| compound | case | method | remark | frozen-atom removal energy (to take neutral HfCl far away with every atom frozen) [eV] |
|---|---|---|---|---|
| bare m-HfO₂(1̄11) surface with HCl added (3.1 per nm²) | recoil ejection of HfCl from the surface, kick along the outward normal to the group HfCl as a whole, which has 5 Hf-O bonds to the surface and whose Hf lies 2.47 Å below the highest atom, 1.31 nm² cell at 0 K | r2SCAN meta-GGA | not checked against measurements | 20.14 |